orthorhombic (Pca2_1) Hf₀.₅Zr₀.₅O₂(001) ferroelectric capacitor with O-terminated IrO₂(100) electrodes at zero bias, 8 cation planes thick, ordered alloy, rutile IrO2 strained to fit the film, abrupt single-domain model, polarization counted from cubic fluorite, with 1/2 O removed and 1/2 F added for each outermost cation at its top interface, polarized toward the top interface | spin-polarized r2SCAN+rVV10 on geometries relaxed without spin (remark: not checked against measurements; an electrode reconstructed; the film became distorted at an interface; the reference film became distorted at an interface; includes any change in the interface's reconstruction) | energy change from the stoichiometric interface (relative to O2 and F2 at 0 K, uncorrected) -0.95 eV per O replaced
a shorted capacitor of polar (Pca21) Hf0.5Zr0.5O2 (001) between Si-ended CoSi2(001) electrodes, 8 cation planes thick, ordered alloy, fluorite-type CoSi2 strained to fit the film, abrupt single-domain model, polarization counted from cubic fluorite, with 1/2 O removed and 1/2 F added for each outermost cation at its top interface, polarized toward the top interface | r2SCAN+rVV10 (remark: not checked against measurements; the electrode is strained by up to 5.1%; includes any change in the interface's reconstruction) | energy change from the stoichiometric interface (relative to O2 and F2 at 0 K, uncorrected) 0.23 eV per O replaced